Nb3AlC (Cmcm), neutral Nb vacancy (15-fold site), 30-atom cell, from the pure elements by GGA-PBEsol => defect formation enthalpy ΔHf 4.05 eV
HfSSe (C2/m, #12), two-dimensional (2D) nanosheet, 3-layer stack by rVV10 => ionisation energy 5.92 eV
Sc6SiSe5 (C2/m), (010) surface, 11.5 Å film by HSE (remark: doubtful: it includes the strain energy of another functional's geometry) => specific surface energy 0.83 J/m^2
PbCdOCl2 (P2_1/c, #14) by GGA-PBEsol => wavenumber of the lowest-lying optical phonon at the Brillouin zone centre (negative if imaginary) 23.92 cm^-1
Na2MnBr2Cl2 (Pmm2, #25) by r2SCANh => theoretical band-gap energy 4.49 eV
Sc2In2AlN5 (scandium indium aluminum nitride) (R-3m, #166), neutral H_i, simulation box of 40 atoms by HSE => theoretical widest gap in the density of states around EF 2.442 eV, theoretical HOMO-LUMO gap 0.000 eV
TiSn3S7Se (R3m, #160), neutral V_S (site 3 of 3), simulation box of 24 atoms by MS2 => theoretical widest gap in the density of states around EF 0.371 eV, theoretical HOMO-LUMO gap 0.371 eV
Hf4Zr2S3 (hafnium zirconium sulfide) (P-1, #2) by GGA-PBEsol => theoretical band-gap energy 0.00 eV
Pt3S2Se2Te2 (P3m1), N substituting for Se (site 1 of 2), 1 in 8 by r2SCAN+D3(BJ) => D(E) averaged from about 0.4 eV below to about 0.4 eV above EF 0.241 states/eV per atom
La3MnGaS7 (P63) by MACE-MPA-0 (machine-learned potential) (remark: not the ground state) => formation energy -1.66 eV/atom
BaCu2P2 (barium copper phosphide) (P4/nmm, #129) by r2SCAN+D3(BJ) => volume per atom 17.8 A^3/atom
Mn14FeCo (P4/mmm), neutral Mn vacancy (site 2 of 5), 32-atom cell, from the pure elements by r²SCAN (remark: doubtful: two programs disagree under PBEsol) => defect formation enthalpy ΔHf 0.82 eV